Calculated properties

Formula	Symmetry	System	Method	Remark	Result
otherwise H-passivated Ge(001)-2×1 surface	-	reaction Sb(CH3)3(g) → Sb(CH3)2* + CH3* (dissociative adsorption) at the two atoms of one dimer (bare Ge and bare Ge), 2.56 nm² cell	HSE06-D3(BJ)//r2SCAN+rVV10 with a ωB97M-V cluster correction	not checked against measurements; one fragment hasn't reached its own site; other bonds change too	E_rxn (product vs. separated reactants) -2.16 eV
the reaction CH3* → CH2* + H* on Si-terminated NbSi2(10-12) precovered with 11.7 Si per nm²	-	1.53 nm² cell	harmonic transition-state theory on rev-vdW-DF2	this method missed its lab check on clean surfaces' barriers; the layer has a lower arrangement that the search missed	log10 k_f(200 °C) in s⁻¹ -4.2; log10 k_f(300 °C) in s⁻¹ -1.2; log10 k_f(400 °C) in s⁻¹ 1.0; log10 of the reverse rate coefficient in s⁻¹ per surface site at 300 °C, for unit coverages of the reacting species -1.9
a Si dangling bond (backed by two C and one N) with B in place of the Si near the interface of nitrided SiO2 on 4H-SiC(11-20)	-	0.7 Å into the 4H-SiC from interface 2	HSE	one site in one model	M_tot (spin) for charge state -1 1 μ_B; minimum bond length at the B atom (B–N bond), charge state -1 1.566 Å; IAO charge of the B atom, charge state -1 0.04 e; largest Hirshfeld-projected spin on any one atom, an B atom, charge state -1 0.28 μ_B
hydroxylated α-Al2O3(0001), with 15.3 bridging OH per nm²	-	Zr atom (in C7H11NZr; bonded to N and 5 C, and to 3 O of the surface) of the adsorbed product of the step O-H* + O-Zr(C5H5)(NMe2)2* → (O)2Zr(C5H5)(NMe2)* + HNMe2 (earlier: ZrCp(NMe2)3 binds at O-H and loses NMe2 as HNMe2), coverage 0.73 per nm²	HSE06 ΔSCF on r2SCAN+rVV10 geometries	not checked against measurements; the product may have lower forms; less sure for a transition metal in a compound	Zr 3d5/2 CLS relative to gas-phase ZrCp(NMe2)3 reference (Zr bonded to 3 N and 5 C) 0.09 eV
Ru interface diffusion at the Rh(111) ∥ α-quartz SiO₂(0001) CSL interface (O-terminated)	-	matched at 13:4 surface cells, rotated by 13.9°, SiO2 strained by -1.5% and -1.5%	r²SCAN	this method missed its lab check; an idealized interface	ΔE_sub of Ru relative to the most stable Ru state there 0.00 eV; E(Ru_Rh + V_Rh pair) − E(most stable Ru state there) 0.28 eV; ΔE_int for Ru (interstitial or interstitialcy, relative to the most stable Ru state there) 0.93 eV
Si₂H₆* → SiH₃SiH₂* + H* on Si-terminated tetragonal WSi₂(112) with 9.6 preadsorbed Si atoms/nm²	-	1.24 nm² cell	optB88-vdW//rev-vdW-DF2	the same calculation in rev-vdW-DF2 missed its lab check on clean surfaces' barriers; the surface itself rearranges	energy barrier for the surface reaction from the adsorbed initial state 0.52 eV; activation barrier for the back reaction starting from separately adsorbed products 1.17 eV; saddle-point energy with respect to the gaseous reactant -0.19 eV; E_TS(covered) − E_TS(clean), both relative to the gas phase -0.10 eV
gaseous FeI2(CO)4	-	name: tetracarbonyldiiodoiron	binary-encounter-Bethe (BEB) theory on Hartree-Fock orbitals with an ωB97M-V threshold	not checked against measurements	10 eV total electron ionisation (EI) cross-section 0.303 Å²; 12 eV total electron ionisation (EI) cross-section 2.32 Å²
InP (F-43m) with Hg on 3.12% of the In sites (6.1×10²⁰ cm⁻³)	-	periodic array of neutral dopants, at the undoped r2SCAN+rVV10 lattice, no spin-orbit coupling	LAK on r2SCAN geometries	not checked against measurements	valence-band shift ΔE_v relative to the undoped crystal, aligned at the host cores 0.130 eV; Bloch character retained by the valence band edge 91 %; Hg contribution to the valence band maximum 4.7 %; ΔE_CBM (doped minus undoped, host cores aligned) 0.031 eV; unfolded weight at the conduction band edge E_c 100 %; fraction of the conduction band edge state on mercury 1.2 %
orthorhombic HfO₂	Pca2₁	oxygen-site carbon complexed with a hydrogen interstitial (C_O–Hᵢ), charge +3, at a 3-fold site of O, C1 symmetry, local vibrational mode: the highest of 5, mainly a stretch of C-H	r²SCAN	the neighbours' giving way would lower it by roughly 1%	anharmonic fundamental frequency in the independent-mode approximation 2900 1/cm; first overtone ν_02 (anharmonic) 5687 1/cm; anharmonically corrected fundamental band position after H-to-D exchange 2144 1/cm; anharmonic H/D frequency ratio 1.353; relative anharmonic correction to the harmonic frequency -3.9 %
titanium on Ru sites in the RuAl(110) / Si-terminated 3C-SiC(111) coincidence interface	-	one solute atom per 1.64 nm², matched at 13:20 surface cells, rotated by 16.1°, SiC strained by 0.8% and -1.3%	RPBE	the same calculation in r2SCAN missed its lab check; an idealized interface, with no sites tried inside the SiC	change in ideal work of separation per segregant atom, Rice-Wang thermodynamic model, segregant on the RuAl fracture surface (negative if embrittling) -0.38 eV
Ag2 cluster adsorbed on clean RuAl(110)	-	unreacted with the surface	r2SCAN+rVV10	this method missed its lab check; the program warned about an electronic state; the slab's magnetism may be an artefact	E(heaped or upright) − E(flat-lying) 1.87 eV
elementary step HCOOH* → HCO* + OH* over Rh(111) in the presence of 3.0 preadsorbed CH₂CHCH₂ species per nm²	-	1.01 nm² cell	rev-vdW-DF2	not checked against measurements	energy change of the surface reaction, each species adsorbed on its own -0.16 eV